## Sn(OH)N (space group Cmc21)
HSE06+D3 results
calculated least direct gap: 2.04 eV
density: 5.89 g/cm³
energy above competing phases: 197 meV/atom

## In2GaAl2O6N (space group P63mc)
hybrid DFT (HSE06) results
calculated least direct gap: 2.98 eV
calculated band gap with spin-orbit coupling: 2.97 eV

## ordered Hf0.3Ti0.7O2 (space group P21/c, no. 14)
hybrid DFT (HSE06) results
calculated least direct gap: 3.65 eV
calculated band gap with spin-orbit coupling: 3.65 eV
density: 6.00 g/cm³
energy above competing phases: 49 meV/atom

## Mg3NiO4 (magnesium nickel oxide) (space group I4/mmm, no. 139)
r2SCAN+U+rVV10 results
calculated least direct gap: 4.18 eV

## lithium orthoniobate (Li3NbO4) (space group Pmn21, no. 31)
hybrid DFT (HSE06) results
calculated least direct gap: 7.12 eV

## YZrTaN4 (yttrium zirconium tantalum nitride) (space group Pnma, no. 62)
DFT (PBEsol) results
calculated least direct gap: 1.73 eV

## HfCeSbO6 (space group P-31c, no. 163)
hybrid DFT (HSE06) results
calculated least direct gap: 3.41 eV
calculated band gap with spin-orbit coupling: 3.37 eV
density: 6.98 g/cm³
energy above competing phases: 24 meV/atom

## lanthanum stannate pyrochlore
hybrid DFT (HSE06) results
calculated least direct gap: 4.40 eV
calculated band gap with spin-orbit coupling: 4.38 eV
experiment: band gap 4.3 eV (pyrochlore)

## RbCuMg3Te4 (rubidium copper magnesium telluride) (space group C2/m, no. 12)
HSEsol results
calculated least direct gap: 2.72 eV
density: 3.93 g/cm³

## BiRhSe (bismuth rhodium selenide) (space group Pbca, no. 61)
hybrid DFT (HSE06) results
calculated least direct gap: 0.80 eV

## BiCa6SbN2 (space group Fm-3m, no. 225)
hybrid DFT (HSE06) results
calculated least direct gap: 1.06 eV

## Tl2Ga4Te9 (space group P4/m)
hybrid DFT (HSE06) results
calculated least direct gap: 1.56 eV

## Cr3Ni2TlCsO12 (space group P213, no. 198)
r2SCAN+U results
calculated least direct gap: 2.79 eV

## KBaP (potassium barium phosphide) (space group Pnma, no. 62)
hybrid DFT (HSE06) results
calculated least direct gap: 1.63 eV
calculated band gap with spin-orbit coupling: 1.63 eV

## NaScTi15O32 (sodium scandium titanium oxide) (space group Pmm2, no. 25)
B3LYP results
calculated least direct gap: 4.86 eV
density: 2.94 g/cm³
energy above competing phases: 76 meV/atom

## HfB2O5 (space group Pbcn, no. 60)
hybrid DFT (HSE06) results
calculated least direct gap: 6.91 eV
calculated band gap with spin-orbit coupling: 6.87 eV

## Be2GeSiN4 (space group I-4)
hybrid DFT (HSE06) results
calculated least direct gap: 4.83 eV
calculated band gap with spin-orbit coupling: 4.70 eV
density: 4.17 g/cm³
energy above competing phases: 8 meV/atom

## BeTiO3 (space group R-3c)
hybrid DFT (HSE06) results
calculated least direct gap: 4.16 eV

## HfSnB2O6 (space group P-1, no. 2)
hybrid DFT (HSE06) results
calculated least direct gap: 5.07 eV
calculated band gap with spin-orbit coupling: 4.99 eV

## K2CuV2O7 (potassium copper vanadium oxide) (space group P-421m, no. 113)
r2SCAN+U results
calculated least direct gap: 1.54 eV

## Rh2GeSiTe2 (space group P21)
HSEsol results
calculated least direct gap: 1.23 eV
density: 8.26 g/cm³

## Be2HfO4 (beryllium hafnium oxide) (space group C222, no. 21)
hybrid DFT (HSE06) results
calculated least direct gap: 4.52 eV
calculated band gap with spin-orbit coupling: 3.98 eV

## pyrite-type manganese diselenide
hybrid DFT (HSE06) results
calculated least direct gap: 1.87 eV
calculated band gap with spin-orbit coupling: 1.60 eV

## Rb2Se2O7 (space group C2/c, no. 15)
hybrid DFT (HSE06) results
calculated least direct gap: 5.42 eV

## Cs4CdZnSn2 (space group P42/m)
hybrid DFT (HSE06) results
calculated least direct gap: 1.12 eV

## Pb5Cu2Se6 (lead copper selenide) (space group C2/m, no. 12)
hybrid DFT (HSE06) results
calculated least direct gap: 0.59 eV
density: 7.95 g/cm³
energy above competing phases: 10 meV/atom

## LaSmO2Te (space group P3m1)
hybrid DFT (HSE06) results
remark: 4f levels left out
calculated least direct gap: 1.98 eV

## MgGaB6 (magnesium gallium boride) (space group Cmce, no. 64)
hybrid DFT (HSE06) results
calculated least direct gap: 1.75 eV
calculated band gap with spin-orbit coupling: 1.50 eV

## 3R-MoSeS (space group R3m)
vdW-DF-cx results
calculated least direct gap: 1.65 eV

## GaSbS4 (space group I-4, no. 82)
hybrid DFT (HSE06) results
calculated least direct gap: 2.85 eV

## ordered Ge0.5Si0.5O2 (space group I-4, no. 82)
hybrid DFT (HSE06) results
calculated least direct gap: 6.81 eV
density: 2.89 g/cm³
energy above competing phases: 15 meV/atom

## KLiSn2Te3 (potassium lithium tin telluride) (space group Pmn21, no. 31)
r2SCANh results
calculated least direct gap: 1.12 eV
calculated band gap with spin-orbit coupling: 0.53 eV
density: 4.87 g/cm³
energy above competing phases: 41 meV/atom